MnPoBr6 (R3), double counting: following, kelvin: 600 by PBEsol+DMFT at 600 K => magnetic ions' share of the states at the poorer edge of the gap by DMFT, taken as 0 if there is no gap or a wide band sets it 0.0 %
LuAlF6 (P312) by r2SCAN meta-GGA => volume 12.5 Å³ per atom
Ca6Bi2As (P-62m) by r2SCAN meta-GGA => energy of formation -0.90 eV per atom
BaBeNpN$_3$ (Cmcm) by r2SCAN meta-GGA => largest atomic moment 1.92 μB, magnetisation 0.26 T